DFT results

a-Si3N4 with an areal density of 4.3 per nm² for NH2 and 4.3 per nm² for NH, RuO4 adsorbed on a full inhibitor layer of octylphosphonic acid (bound by OctPO3H2 + NH2* → PC8H18O3* + NH3; 4.3 per nm²), slab cell with a surface area of 1.16 nm² by optB88-vdW//r2SCAN+rVV10 (remark: not checked against measurements; one patch of a glass that a learned potential made; the slab has a lower form) → non-dissociative adsorption energy (negative if bound) -0.48 eV
amorphous SiO2 with a methylated surface, used as a model of SiOCH, having 2.8 Si-CH3 and 1.4 OH per square nanometer, pentakis(dimethylamido)tantalum adsorbed, slab cell with a surface area of 1.45 nm² by ωB97M-V//r2SCAN+rVV10 (remark: not checked against measurements; one patch of a glass that a learned potential made; the slab may have a lower form) → non-dissociative adsorption energy (negative if bound) -0.99 eV
W(110) (clean surface), trimethylaluminium adsorbed on a full inhibitor layer of (dimethylamino)trimethylsilane (bound by SiMe3(NMe2) → SiC5H14N* + ½ H2; 2.0 per nm²), slab cell with a surface area of 1.48 nm² by rev-vdW-DF2//r2SCAN+rVV10 (remark: not checked against measurements) → non-dissociative adsorption energy (negative if bound) -0.44 eV
amorphous Al2O3 with 7.2 OH/nm², Mo(CO)6 adsorbed on a full inhibitor layer of butylphosphonic acid (bound by BuPO3H2 + OH* → PC4H10O3* + H2O; 5.4 per nm²), less one molecule per cell,, slab cell with a surface area of 1.11 nm² by HSE06-D3(BJ)//r2SCAN+rVV10 (remark: not checked against measurements; one patch of a glass that a learned potential made; the reference layer relaxed to a lower form; the slab has a lower form) → non-dissociative adsorption energy (negative if bound) -0.62 eV
amorphous HfO2 with 6.7 OH per nm², (cyclopentadienyl)tris(dimethylamido)hafnium adsorbed on a full inhibitor layer of butyltrihydroxysilane (bound by Si(nBu)(OH)3 + OH* → SiC4H11O3* + H2O; 4.2 per nm²), less one molecule per cell,, 1.19 nm² cell by HSE06-D3(BJ)//r2SCAN+rVV10 (remark: not checked against measurements; includes a rearrangement of the surface; one patch of a glass that a learned potential made; the reference layer relaxed to a lower form) → non-dissociative adsorption energy (negative if bound) -0.91 eV
Ru(0001) (clean surface), RuO4 adsorbed on a full inhibitor layer of N,N-dimethylaniline (bound by PhNMe2 → C8H10N* + ½ H2; 1.9 per nm²), less one molecule per cell,, slab cell with a surface area of 1.57 nm² by rev-vdW-DF2//r2SCAN+rVV10 (remark: not checked against measurements) → non-dissociative adsorption energy (negative if bound) -4.16 eV